Calculated properties

weberite-type GaNiAg2F7 was studied in r²SCAN+U shifted to the HSE06 gap, where its direct-transition absorption onset at α = 1 × 10⁴ cm⁻¹ equals 4.72 eV, its calculated absorption onset energy minus bandgap equals 1.07 eV, its direct-transition absorption onset at α = 10 × 10⁴ cm⁻¹ equals 6.95 eV, its 589 nm absorption coefficient due to k-conserving transitions equals 0.00 per μm and its ideal solar cell efficiency for a 0.5 μm thick absorber with direct absorption only equals 0.0 %. C8H12O4 (P-1, #2) was studied in r²SCAN+rVV10 shifted to the HSE06 gap, where its direct-transition absorption onset at α = 1 × 10⁴ cm⁻¹ equals 5.23 eV, its calculated absorption onset energy minus bandgap equals 0.23 eV, its direct-transition absorption onset at α = 10 × 10⁴ cm⁻¹ equals 6.30 eV, its 589 nm absorption coefficient due to k-conserving transitions equals 0.00 per μm and its ideal solar cell efficiency for a 0.5 μm thick absorber with direct absorption only equals 0.0 %. Within r²SCAN shifted to the HSE06 gap, KCuPO4 (potassium copper phosphate) (Pbca, #61) is found to have a direct-transition absorption onset at α = 1 × 10⁴ cm⁻¹ of 4.01 eV, a calculated absorption onset energy minus bandgap of 0.02 eV, a direct-transition absorption onset at α = 10 × 10⁴ cm⁻¹ of 4.08 eV, a 589 nm absorption coefficient due to k-conserving transitions of 0.00 per μm and an ideal solar cell efficiency for a 0.5 μm thick absorber with direct absorption only of 0.0 %. Within r²SCAN shifted to the HSE06 gap, YGeSbO5 (Pbca, #61) is found to have a direct-transition absorption onset at α = 1 × 10⁴ cm⁻¹ of 4.79 eV, a calculated absorption onset energy minus bandgap of 0.31 eV, a direct-transition absorption onset at α = 10 × 10⁴ cm⁻¹ of 4.88 eV, a 589 nm absorption coefficient due to k-conserving transitions of 0.00 per μm and an ideal solar cell efficiency for a 0.5 μm thick absorber with direct absorption only of 0.0 %. Within r²SCAN+rVV10 shifted to the HSE06 gap, RbNaMgCl4 (P21/m) is found to have a direct-transition absorption onset at α = 1 × 10⁴ cm⁻¹ of 6.38 eV, a calculated absorption onset energy minus bandgap of 0.11 eV, a direct-transition absorption onset at α = 10 × 10⁴ cm⁻¹ of 7.31 eV, a 589 nm absorption coefficient due to k-conserving transitions of 0.00 per μm and an ideal solar cell efficiency for a 0.5 μm thick absorber with direct absorption only of 0.0 %. C8H14Cl2N2O2Pd (P-1) was studied in r²SCAN+rVV10 shifted to the HSE06 gap, where its direct-transition absorption onset at α = 1 × 10⁴ cm⁻¹ equals 4.18 eV, its calculated absorption onset energy minus bandgap equals 0.08 eV, its direct-transition absorption onset at α = 10 × 10⁴ cm⁻¹ equals 5.18 eV, its 589 nm absorption coefficient due to k-conserving transitions equals 0.00 per μm and its ideal solar cell efficiency for a 0.5 μm thick absorber with direct absorption only equals 0.0 %. Within r²SCAN+rVV10 shifted to the HSE06 gap, urea (CH4ON2) (P-421m) is found to have a direct-transition absorption onset at α = 1 × 10⁴ cm⁻¹ of 7.03 eV, a calculated absorption onset energy minus bandgap of 0.38 eV, a direct-transition absorption onset at α = 10 × 10⁴ cm⁻¹ of 7.38 eV, a 589 nm absorption coefficient due to k-conserving transitions of 0.00 per μm and an ideal solar cell efficiency for a 0.5 μm thick absorber with direct absorption only of 0.0 %. SrCuGaF6 (C2) was studied in r²SCAN shifted to the HSE06 gap, where its direct-transition absorption onset at α = 1 × 10⁴ cm⁻¹ equals 3.29 eV, its calculated absorption onset energy minus bandgap equals 0.31 eV, its direct-transition absorption onset at α = 10 × 10⁴ cm⁻¹ equals 7.04 eV, its 589 nm absorption coefficient due to k-conserving transitions equals 0.00 per μm and its ideal solar cell efficiency for a 0.5 μm thick absorber with direct absorption only equals 2.1 %. Hg3TlCl7 (C2/m, #12) was studied in r²SCAN+rVV10 shifted to the HSE06 gap, where its direct-transition absorption onset at α = 1 × 10⁴ cm⁻¹ equals 3.94 eV, its calculated absorption onset energy minus bandgap equals 0.75 eV, its direct-transition absorption onset at α = 10 × 10⁴ cm⁻¹ equals 4.38 eV, its 589 nm absorption coefficient due to k-conserving transitions equals 0.00 per μm and its ideal solar cell efficiency for a 0.5 μm thick absorber with direct absorption only equals 0.1 %. Within r²SCAN+U shifted to the HSE06 gap, Fe2Mg3O5 (P-1, #2) is found to have a direct-transition absorption onset at α = 1 × 10⁴ cm⁻¹ of 3.29 eV, a calculated absorption onset energy minus bandgap of 0.28 eV, a direct-transition absorption onset at α = 10 × 10⁴ cm⁻¹ of 5.49 eV, a 589 nm absorption coefficient due to k-conserving transitions of 0.00 per μm and an ideal solar cell efficiency for a 0.5 μm thick absorber with direct absorption only of 1.8 %. C15H12ClN3O4 (Cc, #9) was studied in r²SCAN+rVV10 shifted to the HSE06 gap, where its direct-transition absorption onset at α = 1 × 10⁴ cm⁻¹ equals 2.89 eV, its calculated absorption onset energy minus bandgap equals 0.01 eV, its direct-transition absorption onset at α = 10 × 10⁴ cm⁻¹ equals 2.94 eV, its 589 nm absorption coefficient due to k-conserving transitions equals 0.00 per μm and its ideal solar cell efficiency for a 0.5 μm thick absorber with direct absorption only equals 4.4 %. BaSO4 (barium sulphate) (Cmcm, #63) was studied in r²SCAN shifted to the HSE06 gap, where its direct-transition absorption onset at α = 1 × 10⁴ cm⁻¹ equals 8.40 eV, its calculated absorption onset energy minus bandgap equals 0.92 eV, its direct-transition absorption onset at α = 10 × 10⁴ cm⁻¹ equals 8.65 eV, its 589 nm absorption coefficient due to k-conserving transitions equals 0.00 per μm and its ideal solar cell efficiency for a 0.5 μm thick absorber with direct absorption only equals 0.0 %. C14H15AlBCl4NO2 (P-1, #2) was studied in r²SCAN+rVV10 shifted to the HSE06 gap, where its direct-transition absorption onset at α = 1 × 10⁴ cm⁻¹ equals 4.08 eV, its calculated absorption onset energy minus bandgap equals 0.07 eV, its direct-transition absorption onset at α = 10 × 10⁴ cm⁻¹ equals 4.24 eV, its 589 nm absorption coefficient due to k-conserving transitions equals 0.00 per μm and its ideal solar cell efficiency for a 0.5 μm thick absorber with direct absorption only equals 0.0 %. AuCdCsS2 (Cmme, #67) was studied in r²SCAN+rVV10 shifted to the HSE06 gap, where its direct-transition absorption onset at α = 1 × 10⁴ cm⁻¹ equals 3.36 eV, its calculated absorption onset energy minus bandgap equals 0.28 eV, its direct-transition absorption onset at α = 10 × 10⁴ cm⁻¹ equals 3.96 eV, its 589 nm absorption coefficient due to k-conserving transitions equals 0.00 per μm and its ideal solar cell efficiency for a 0.5 μm thick absorber with direct absorption only equals 1.7 %. Within r²SCAN shifted to the HSE06 gap, InRa2O3Cl (P4/nmm, #129) is found to have a direct-transition absorption onset at α = 1 × 10⁴ cm⁻¹ of 3.58 eV, a calculated absorption onset energy minus bandgap of 0.62 eV, a direct-transition absorption onset at α = 10 × 10⁴ cm⁻¹ of 4.17 eV, a 589 nm absorption coefficient due to k-conserving transitions of 0.00 per μm and an ideal solar cell efficiency for a 0.5 μm thick absorber with direct absorption only of 0.8 %. Within r²SCAN+rVV10 shifted to the HSE06 gap, yellow-phase cesium tin triiodide is found to have a direct-transition absorption onset at α = 1 × 10⁴ cm⁻¹ of 2.79 eV, a calculated absorption onset energy minus bandgap of 0.11 eV, a direct-transition absorption onset at α = 10 × 10⁴ cm⁻¹ of 3.47 eV, a 589 nm absorption coefficient due to k-conserving transitions of 0.00 per μm and an ideal solar cell efficiency for a 0.5 μm thick absorber with direct absorption only of 6.9 %.